Calculated properties

HSE06 gives interstitial H near the interface of Si3N4 on the polar faces of Al0.25Ga0.75N (5.0 Å into the amorphous Si3N4 from interface 1, the metal face, (0001), of Al0.25Ga0.75N against Si3N4, bonded to 1 N at charge +1, bonded to 1 Si at charge -1) (remark: one site in one model; its depth differs with its charge; this method missed its lab check) an E(+1/-1) − E<sub>V</sub>, with E<sub>V</sub> of Al<sub>0.25</sub>Ga<sub>0.75</sub>N of 3.21 eV, a conduction band minimum of Al<sub>0.25</sub>Ga<sub>0.75</sub>N minus the (+1/-1) charge transition level of 0.51 eV, a thermodynamic charge-state transition energy (+1/-1) measured from the valence band top of amorphous Si<sub>3</sub>N<sub>4</sub> of 2.67 eV and an E<sub>C</sub> − E<sub>t</sub> (+1/-1, a-Si<sub>3</sub>N<sub>4</sub>) of 1.77 eV.
r²SCAN predicts that H_i near the Al<sub>2</sub>O<sub>3</sub>/Al<sub>0.25</sub>Ga<sub>0.75</sub>N(0001) interface (5.0 Å into the Al0.25Ga0.75N from interface 2, the N face, (000-1), of Al0.25Ga0.75N against Al2O3, bonded to 1 Ga + 1 N at charge +1, bonded to 1 Al + 2 Ga at charge -1) (remark: one site in one model; a metastable level in HSE06; the same calculation in HSE06 missed its lab check) has an E(0/-1) − E<sub>V</sub>, with E<sub>V</sub> of Al<sub>0.25</sub>Ga<sub>0.75</sub>N of 1.53 eV.